According to r2SCAN on r2SCAN+rVV10 geometries, the reaction Hf-O + H2S → Hf-SH + H-O of one molecule with one Hf-O bond in a-HfO₂ (at one 2.12 Å bond picked for a low transition state, with the attacked Hf bonded to 7 O, and the leaving O to 3 Hf at angles of 103° and 141° to the bond) (remark: barely checked against measurements; a learned potential made the glass; other bonds change too; probably about 0.2 eV too low, to judge by coupled cluster on molecules; the search is unsure in glasses with a metal; the attacked bond doesn't fully break; a higher saddle may lie on the way) has a transition-state energy (relative to the free gas and the empty glass) of 1.69 eV and an activation barrier (from the molecule's lowest state beside the bond) of 0.87 eV.
According to PBE0-D3(BJ) on r2SCAN+rVV10 geometries, the reaction B-O + HCl → B-Cl + H-O of one molecule with one B-O bond in BSG (Si₃₀B₈O₇₂, B:Si = 4:15) (at one 1.37 Å bond picked as typical, with the attacked B bonded to 3 O, and the leaving O to 1 B and 1 Si at an angle of 131° to the bond) (remark: barely checked against measurements; the glass is a bond-switching model; probably about 0.2 eV too low, to judge by coupled cluster on molecules; the highest of 2 saddles) has a transition-state energy (relative to the free gas and the empty glass) of 0.90 eV and an activation barrier (from the molecule's lowest state beside the bond) of 1.03 eV.
At the PBE0-D3(BJ) on r2SCAN+rVV10 geometries level, the reaction Si-O + H2S → Si-SH + H-O of one molecule with one Si-O bond in a-HfSiO₄ (mean over 2 typical bonds) (remark: barely checked against measurements; a learned potential made the glass; probably about 0.2 eV too low, to judge by coupled cluster on molecules; the search is unsure in glasses with a metal; the molecule may have easier ways to react; at some sites a higher saddle may lie on the way) shows a transition-state energy (relative to the free gas and the empty glass) of 2.17 eV and an activation barrier (from the molecule's lowest state beside the bond) of 2.21 eV.
At the PBE0-D3(BJ) on r2SCAN+rVV10 geometries level, the reaction Si-O + HCl → Si-Cl + H-O of one molecule with one Si-O bond in bond-switching model of amorphous SiO₂ at normal density (at one 1.64 Å bond picked for a low transition state, with the attacked Si bonded to 4 O, and the leaving O to 2 Si at an angle of 113° to the bond) (remark: barely checked against measurements; the glass is a bond-switching model; probably about 0.2 eV too low, to judge by coupled cluster on molecules) shows a transition-state energy (relative to the free gas and the empty glass) of 0.74 eV and an activation barrier (from the molecule's lowest state beside the bond) of 1.03 eV.